Crystal  Space group  System  Theory  Remark  300 K lattice thermal conductivity with phonon MFPs boundary-limited to 20 nm [W m-1 K-1]  300 K lattice thermal conductivity with phonon MFPs boundary-limited to 100 nm [W m-1 K-1]  300 K lattice thermal conductivity with phonon MFPs boundary-limited to 1000 nm [W m-1 K-1]
rhombohedral Ga1 In1 O4 Zn1  No. 160  yttrium-on-indium substitution (Y$_\text{In}$), ordered model, q = 0, defect density 1e20 cm⁻³, orientational average  r2SCAN + T-matrix and Boltzmann transport  this method missed its lab check; the real, disordered material conducts heat much less well  5.64  10.1  17.2